DFT results

monoclinic TiV2NbO8 in P2/m, under an applied pressure of 5 GPa; LDA; net magnetization: 0.21 μB/atom
In2SeS in P-6m2; rev-vdW-DF2; theoretical direct band gap: 0.408 eV
rhombohedral Sc2AsSb in R-3m, +0.75% isotropic strain within the (10-10) plane; PBEsol; DOS within ~0.2 eV of E_F: 0.203 states/eV per atom; mean Fermi speed: 6.565 10⁵ m/s; energy relative to the unstrained structure: 1.018 meV atom⁻¹; ⟨σ_∥⟩ (tension positive): 0.998 GPa
orthorhombic Cu2Ag6In in Immm; PBEsol; atomic volume: 16.0 Å3/atom
tetragonal ZnMnGe in P4/nmm; r²SCAN (remark: not the ground state; doubtful); atomic volume: 15.7 Å3/atom
anti-Ruddlesden–Popper Ca4As2O in I4/mmm; r²SCAN; electron band mass: 0.30 m_0
cubic Nb6AlSnC2 in Fm-3m; MACE-MPA-0 (machine-learned potential); Voigt–Reuss–Hill shear modulus: 58.85 GPa; Hill-averaged Young's modulus: 159.2 GPa; C11: 282.4 GPa; C12: 129.1 GPa; C44: 49.25 GPa; ν_H: 0.353
orthorhombic Ti2NbVSi4 in Pmmm, -1.5% isotropic strain within the (010) plane; PBEsol; DOS within ~0.2 eV of E_F: 0.513 states/eV per atom; energy relative to the unstrained structure: 6.997 meV atom⁻¹; ⟨σ_∥⟩ (tension positive): -5.468 GPa
monoclinic CsK2TlCl4 in P2/m; PET-OMat-S (machine-learned potential); compression modulus: 15 GPa
tetragonal Pb2HfTiO6 in P4/mmm; rSCAN (remark: doubtful); electron band mass: 0.80 m_0
tetragonal KBiNb2O6 in I-42m; PBEsol; DOS within ~0.2 eV of E_F: 0.330 states/eV per atom
tetragonal Rb2TlCl5 in I4mm; PET-OMAD-S (machine-learned potential); enthalpy of formation: -1.38 eV/atom